DFT results

formula; space group; case; theory; mean atomic volume [Å³/atom]
Cd2InVAs4; I-4; (001) biaxial strain, ε = +1.5%; PET-OMat-S (machine-learned potential); 27.5